Within rMS-RPBEl, lead yttrium telluride (Pb₃YTe₄) (Cmmm) is found to have a density of states within about 0.2 eV of the Fermi energy of 0.517 states/eV per atom.